Sc2HfIr2 (P-3m1) / PET-MAD-S 1.6 (machine-learned potential) / softest optical mode frequency at q = 0 (negative if unstable): 118.0 1/cm
Cd2HgZnSe3S (Pmm2), (001) in-plane biaxial strain of +1.2% / DFT-r2SCAN / softest optical mode frequency at q = 0 (negative if unstable): 25.28 1/cm
Al2SiTe (I-42d) / DFT-PBEsol / softest optical mode frequency at q = 0 (negative if unstable): 69.33 1/cm
copper(II) metasilicate (CuSiO3) (Pmma), +3% [010] uniaxial strain, lateral dimensions fixed / r2SCAN+D3(BJ) (remark: not the ground state) / softest optical mode frequency at q = 0 (negative if unstable): 34.93 1/cm
Hf3ScTi4P4 (I4mm) / MACE-MPA-0 (machine-learned potential) / softest optical mode frequency at q = 0 (negative if unstable): 93.84 1/cm
Ti2Ru (P-3m1) / DFT-HSE06 / softest optical mode frequency at q = 0 (negative if unstable): 178.1 1/cm
RhAu (I41/amd), in the RhPt lattice / HISS / softest optical mode frequency at q = 0 (negative if unstable): 160.8 1/cm
dihafnium nitride (Hf2N) (P-3m1) / DFT-r2SCAN / softest optical mode frequency at q = 0 (negative if unstable): 113.5 1/cm
B19 TiPt, +3.38% [100]/[010] shear strain / PET-OMat-S (machine-learned potential) / softest optical mode frequency at q = 0 (negative if unstable): 64.34 1/cm
H3OBr (R3m) / rVV10 (remark: doubtful: it relaxed to a cell whose proportions differ from the given one's by over 8%) / softest optical mode frequency at q = 0 (negative if unstable): 155.8 1/cm
carbon ditelluride (CTe2) (Pa-3), pressure: 1.5 GPa / rev-vdW-DF2 (remark: doubtful: the differences between the cells may be largely numerical noise or rounding) / softest optical mode frequency at q = 0 (negative if unstable): -46.12 1/cm
BaSeSO6 (R3), (0001) in-plane biaxial strain of -0.8% / PET-OMAD-S+D3(BJ) (machine-learned potential) / softest optical mode frequency at q = 0 (negative if unstable): 45.68 1/cm
CsIF (I4/mmm) / DFT-PBEsol / softest optical mode frequency at q = 0 (negative if unstable): 31.76 1/cm / average electronic part of the relative permittivity: 3.241 / isotropically averaged refractive index n(λ → ∞): 1.800
Ba3MoSe6 (C2/m) / DFT-PBEsol / softest optical mode frequency at q = 0 (negative if unstable): -152.7 1/cm
TiO (P-6m2) / GFN1-xTB (tight binding) / softest optical mode frequency at q = 0 (negative if unstable): 152.0 1/cm
BaZn2SiGe (Imm2) / DFT-PBEsol / softest optical mode frequency at q = 0 (negative if unstable): 39.94 1/cm / electron-phonon coupling parameter: 0.425 / mean free path of electrons at 300 K: 7.264 nm
HfPdCuGe2 (I-4m2) / DFT-r2SCAN / softest optical mode frequency at q = 0 (negative if unstable): 84.41 1/cm
Al2C (P-3m1) / DFT (LDA) / softest optical mode frequency at q = 0 (negative if unstable): 294.9 1/cm
TaRh2B4 (Immm), +1.5% uniaxial strain along [001] / SevenNet-0 (machine-learned potential) (remark: doubtful: it relaxed to a cell whose proportions differ from the given one's by over 8%) / softest optical mode frequency at q = 0 (negative if unstable): -149.3 1/cm
BaCu4As2 (Cmmm), in the BaCu4P2 lattice / MACE-MPA-0 (machine-learned potential) / softest optical mode frequency at q = 0 (negative if unstable): 53.48 1/cm
SbRh3 (Pm-3m), +2.4% biaxial strain in the (001) plane, other dimensions held / DFT-r2SCAN / softest optical mode frequency at q = 0 (negative if unstable): 91.90 1/cm
TiNb5In2 (I4/mmm) / PET-OMAD-S (machine-learned potential) / softest optical mode frequency at q = 0 (negative if unstable): 68.56 1/cm
InAl5N4As2 (R3), under biaxial strain of +2.4% in the (0001) plane, other dimensions fixed / DFT-PBEsol / softest optical mode frequency at q = 0 (negative if unstable): 84.60 1/cm / average electronic part of the relative permittivity: 7.385 / isotropically averaged refractive index n(λ → ∞): 2.718
Ru2Si (Fm-3m), at 12 GPa / optB88-vdW / softest optical mode frequency at q = 0 (negative if unstable): 209.3 1/cm